Calculated properties

r2SCAN gives Dy3Ni6Ga2 in Im-3m (remark: metallic, and in good metals electrons carry most of the heat) a bulk over shear modulus of 1.95, a longitudinal sound speed of 4.46 km/s, a transverse sound speed of 2.46 km/s, a mean sound speed of 2.74 km/s, a Debye temperature of 326 K and a minimum lattice thermal conductivity of 0.84 W/(m K).